Computed values

Compound & Symmetry & Case & Theory & Result \\
\hline
CaMg5Pt6 & Cmmm & (010) surface, 19.1 Å film & HSE03 & DOS within ~0.2 eV of EF 0.263 states/eV per atom \\
Ta2Co2Al & P4/mbm & (100) surface, 13.6 Å film & AM05 & DOS within ~0.2 eV of EF 0.773 states/eV per atom \\
rhombohedral TiCuAl2(11-20) & R-3m, No. 166 & 5.6 Å film & hybrid DFT (HSE06) & DOS within ~0.2 eV of EF 0.411 states/eV per atom \\
tetragonal HfFeGe(0 0 1) & P4/nmm, No. 129 & 12.4 Å film & DFT-PBEsol & DOS within ~0.2 eV of EF 0.421 states/eV per atom \\
tetragonal Rh3In(1 0 0) & I4/mmm, No. 139 & 3.9 Å film & HISS & DOS within ~0.2 eV of EF 0.758 states/eV per atom \\
tetragonal Ba2AuO4(0 0 1) & I4/mmm, No. 139 & 12.9 Å film & hybrid DFT (HSE06) & DOS within ~0.2 eV of EF 0.048 states/eV per atom \\
Y3PtAl3Si2 & P-62m & (10-10) surface, 17.8 Å film & HSE12 & DOS within ~0.2 eV of EF 0.219 states/eV per atom \\
Pt2Si3 & P63/mmc & - & SG4 & DOS within ~0.2 eV of EF 0.293 states/eV per atom \\
orthorhombic Ti3Ge(1 1 0) & Cmcm, No. 63 & 10.0 Å film & WC & DOS within ~0.2 eV of EF 1.051 states/eV per atom \\
rhombohedral HfZr2NbN4(11-20) & R3m, No. 160 & 7.9 Å film & hybrid DFT (HSE06) & DOS within ~0.2 eV of EF 0.339 states/eV per atom \\
Np & P4/nmm & - & DFT (r2SCAN) & DOS within ~0.2 eV of EF 1.837 states/eV per atom \\
cubic InNiBi & F-43m, No. 216 & - & DFT (r2SCAN) & DOS within ~0.2 eV of EF 0.394 states/eV per atom; avg. Fermi velocity vF 7.799 10⁵ m/s \\